Calculated properties

Compound, Case, Functional, Result
Sc + Br system (two neutral atoms in free space), "lowest electronic state found, spin-unrestricted", scalar-relativistic r2SCAN, S² expectation value at an internuclear distance of 0.6 Å 0.00; S² expectation value at an internuclear distance of 0.7 Å 0.00; S² expectation value at an internuclear distance of 0.8 Å 0.00; S² expectation value at an internuclear distance of 0.9 Å 0.00; S² expectation value at an internuclear distance of 1 Å 6.01; S² expectation value at an internuclear distance of 1.1 Å 6.01
Fe + Tl system (two neutral atoms in free space), "lowest electronic state found, spin-unrestricted", scalar-relativistic r2SCAN, S² expectation value at an internuclear distance of 0.35 Å 0.75; S² expectation value at an internuclear distance of 0.4 Å 0.76; S² expectation value at an internuclear distance of 0.45 Å 0.76; S² expectation value at an internuclear distance of 0.5 Å 0.75; S² expectation value at an internuclear distance of 0.6 Å 0.76; S² expectation value at an internuclear distance of 0.7 Å 0.77
Zn + Re system (two neutral atoms in free space), "lowest electronic state found, spin-unrestricted", scalar-relativistic r2SCAN, S² expectation value at an internuclear distance of 0.35 Å 0.76; S² expectation value at an internuclear distance of 0.4 Å 0.76; S² expectation value at an internuclear distance of 0.45 Å 0.76; S² expectation value at an internuclear distance of 0.5 Å 0.76; S² expectation value at an internuclear distance of 0.6 Å 0.86; S² expectation value at an internuclear distance of 0.7 Å 0.76
P + Co system (two neutral atoms in free space), "lowest electronic state found, spin-unrestricted", scalar-relativistic r2SCAN, S² expectation value at an internuclear distance of 0.5 Å 0.00; S² expectation value at an internuclear distance of 0.6 Å 0.00; S² expectation value at an internuclear distance of 0.7 Å 2.01; S² expectation value at an internuclear distance of 0.8 Å 2.02; S² expectation value at an internuclear distance of 0.9 Å 2.02; S² expectation value at an internuclear distance of 1 Å 2.02
N + Ba system (two neutral atoms in free space), "lowest electronic state found, spin-unrestricted", scalar-relativistic r2SCAN, S² expectation value at an internuclear distance of 0.2 Å 3.75; S² expectation value at an internuclear distance of 0.25 Å 3.75; S² expectation value at an internuclear distance of 0.3 Å 0.75; S² expectation value at an internuclear distance of 0.35 Å 0.75; S² expectation value at an internuclear distance of 0.4 Å 0.76; S² expectation value at an internuclear distance of 0.45 Å 0.76
Ga + I system (two neutral atoms in free space), "lowest electronic state found, spin-unrestricted", scalar-relativistic r2SCAN, S² expectation value at an internuclear distance of 0.7 Å 0.00; S² expectation value at an internuclear distance of 0.8 Å 0.00; S² expectation value at an internuclear distance of 0.9 Å 0.00; S² expectation value at an internuclear distance of 1 Å 0.00; S² expectation value at an internuclear distance of 1.1 Å 0.00; S² expectation value at an internuclear distance of 1.2 Å 0.00
Li + Xe system (two neutral atoms in free space), "lowest electronic state found, spin-unrestricted", scalar-relativistic r2SCAN, S² expectation value at an internuclear distance of 2.4 Å 0.75; S² expectation value at an internuclear distance of 2.6 Å 0.75; S² expectation value at an internuclear distance of 2.8 Å 0.75; S² expectation value at an internuclear distance of 3 Å 0.75; S² expectation value at an internuclear distance of 3.25 Å 0.75; S² expectation value at an internuclear distance of 3.5 Å 0.75
K + Ga system (two neutral atoms in free space), "lowest electronic state found, spin-unrestricted", scalar-relativistic r2SCAN, S² expectation value at an internuclear distance of 1.8 Å 2.02; S² expectation value at an internuclear distance of 2 Å 2.01; S² expectation value at an internuclear distance of 2.2 Å 2.01; S² expectation value at an internuclear distance of 2.4 Å 2.01; S² expectation value at an internuclear distance of 2.6 Å 2.01; S² expectation value at an internuclear distance of 2.8 Å 2.01
He + Br system (two neutral atoms in free space), "lowest electronic state found, spin-unrestricted", scalar-relativistic r2SCAN, S² expectation value at an internuclear distance of 0.3 Å 0.75; S² expectation value at an internuclear distance of 0.35 Å 0.75; S² expectation value at an internuclear distance of 0.4 Å 0.75; S² expectation value at an internuclear distance of 0.45 Å 0.75; S² expectation value at an internuclear distance of 0.5 Å 0.75; S² expectation value at an internuclear distance of 0.6 Å 0.75
an isolated pair of neutral Be and W atoms, "lowest electronic state found, spin-unrestricted", scalar-relativistic r2SCAN, S² expectation value at an internuclear distance of 1.6 Å 2.14; S² expectation value at an internuclear distance of 1.8 Å 12.01; S² expectation value at an internuclear distance of 2 Å 12.01; S² expectation value at an internuclear distance of 2.2 Å 12.02
an isolated pair of neutral Fe and Hf atoms, "lowest electronic state found, spin-unrestricted", scalar-relativistic r2SCAN, S² expectation value at an internuclear distance of 1.3 Å 0.27; S² expectation value at an internuclear distance of 1.4 Å 0.19; S² expectation value at an internuclear distance of 1.5 Å 0.09; S² expectation value at an internuclear distance of 1.6 Å 0.00; S² expectation value at an internuclear distance of 1.8 Å 0.00
Kr + Hf system (two neutral atoms in free space), "lowest electronic state found, spin-unrestricted", scalar-relativistic r2SCAN, S² expectation value at an internuclear distance of 0.8 Å 0.00; S² expectation value at an internuclear distance of 0.9 Å 0.00; S² expectation value at an internuclear distance of 1 Å 0.00; S² expectation value at an internuclear distance of 1.1 Å 2.01; S² expectation value at an internuclear distance of 1.2 Å 1.01; S² expectation value at an internuclear distance of 1.3 Å 1.01
In + Sb system (two neutral atoms in free space), "lowest electronic state found, spin-unrestricted", scalar-relativistic r2SCAN, S² expectation value at an internuclear distance of 0.35 Å 0.00; S² expectation value at an internuclear distance of 0.4 Å 0.00; S² expectation value at an internuclear distance of 0.45 Å 0.00; S² expectation value at an internuclear distance of 0.5 Å 2.01; S² expectation value at an internuclear distance of 0.6 Å 2.00; S² expectation value at an internuclear distance of 0.7 Å 2.01
C + Ar system (two neutral atoms in free space), "lowest electronic state found, spin-unrestricted", scalar-relativistic r2SCAN, S² expectation value at an internuclear distance of 2.4 Å 2.01
Zr + In system (two neutral atoms in free space), "lowest electronic state found, spin-unrestricted", scalar-relativistic r2SCAN, S² expectation value at an internuclear distance of 1.3 Å 8.76; S² expectation value at an internuclear distance of 1.4 Å 8.76; S² expectation value at an internuclear distance of 1.5 Å 3.77; S² expectation value at an internuclear distance of 1.6 Å 3.77; S² expectation value at an internuclear distance of 1.8 Å 0.79; S² expectation value at an internuclear distance of 2 Å 3.80
Cu + W system (two neutral atoms in free space), "lowest electronic state found, spin-unrestricted", scalar-relativistic r2SCAN, S² expectation value at an internuclear distance of 1.4 Å 8.77; S² expectation value at an internuclear distance of 1.5 Å 8.77; S² expectation value at an internuclear distance of 1.6 Å 8.77; S² expectation value at an internuclear distance of 1.8 Å 8.77; S² expectation value at an internuclear distance of 2 Å 8.77; S² expectation value at an internuclear distance of 2.2 Å 8.78
O + Mo system (two neutral atoms in free space), "lowest electronic state found, spin-unrestricted", scalar-relativistic r2SCAN, S² expectation value at an internuclear distance of 0.45 Å 0.00; S² expectation value at an internuclear distance of 0.5 Å 0.00; S² expectation value at an internuclear distance of 0.6 Å 0.00; S² expectation value at an internuclear distance of 0.7 Å 0.00; S² expectation value at an internuclear distance of 0.8 Å 2.00; S² expectation value at an internuclear distance of 0.9 Å 2.00
N + Tc system (two neutral atoms in free space), "lowest electronic state found, spin-unrestricted", scalar-relativistic r2SCAN, S² expectation value at an internuclear distance of 0.45 Å 0.00; S² expectation value at an internuclear distance of 0.5 Å 0.00; S² expectation value at an internuclear distance of 0.6 Å 0.00; S² expectation value at an internuclear distance of 0.7 Å 0.00; S² expectation value at an internuclear distance of 0.8 Å 0.00; S² expectation value at an internuclear distance of 0.9 Å 0.00
Br + Ba system (two neutral atoms in free space), "lowest electronic state found, spin-unrestricted", scalar-relativistic r2SCAN, S² expectation value at an internuclear distance of 1.3 Å 3.76; S² expectation value at an internuclear distance of 1.4 Å 3.76; S² expectation value at an internuclear distance of 1.5 Å 1.09; S² expectation value at an internuclear distance of 1.6 Å 0.75; S² expectation value at an internuclear distance of 1.8 Å 0.75; S² expectation value at an internuclear distance of 2 Å 0.75
an isolated pair of neutral O and F atoms, "lowest electronic state found, spin-unrestricted", scalar-relativistic r2SCAN, S² expectation value at an internuclear distance of 0.8 Å 0.75; S² expectation value at an internuclear distance of 0.9 Å 0.75; S² expectation value at an internuclear distance of 1 Å 0.75; S² expectation value at an internuclear distance of 1.1 Å 0.75; S² expectation value at an internuclear distance of 1.2 Å 0.75
Ne + Sb system (two neutral atoms in free space), "lowest electronic state found, spin-unrestricted", scalar-relativistic r2SCAN, S² expectation value at an internuclear distance of 0.2 Å 0.75; S² expectation value at an internuclear distance of 0.25 Å 0.75; S² expectation value at an internuclear distance of 0.3 Å 0.75; S² expectation value at an internuclear distance of 0.35 Å 0.76; S² expectation value at an internuclear distance of 0.4 Å 0.76; S² expectation value at an internuclear distance of 0.45 Å 0.76
Se + Os system (two neutral atoms in free space), "lowest electronic state found, spin-unrestricted", scalar-relativistic r2SCAN, S² expectation value at an internuclear distance of 0.8 Å 2.01; S² expectation value at an internuclear distance of 0.9 Å 2.01; S² expectation value at an internuclear distance of 1 Å 2.02; S² expectation value at an internuclear distance of 1.1 Å 2.01; S² expectation value at an internuclear distance of 1.2 Å 0.00; S² expectation value at an internuclear distance of 1.3 Å 0.00
Sb + La system (two neutral atoms in free space), "lowest electronic state found, spin-unrestricted", scalar-relativistic r2SCAN, S² expectation value at an internuclear distance of 1.4 Å 2.01; S² expectation value at an internuclear distance of 1.5 Å 2.01; S² expectation value at an internuclear distance of 1.6 Å 2.01; S² expectation value at an internuclear distance of 1.8 Å 2.01; S² expectation value at an internuclear distance of 2 Å 2.01; S² expectation value at an internuclear distance of 2.2 Å 0.00
C + Re system (two neutral atoms in free space), "lowest electronic state found, spin-unrestricted", scalar-relativistic r2SCAN, S² expectation value at an internuclear distance of 0.5 Å 0.75; S² expectation value at an internuclear distance of 0.6 Å 0.75; S² expectation value at an internuclear distance of 0.7 Å 0.75; S² expectation value at an internuclear distance of 0.8 Å 3.75; S² expectation value at an internuclear distance of 0.9 Å 1.08; S² expectation value at an internuclear distance of 1 Å 3.76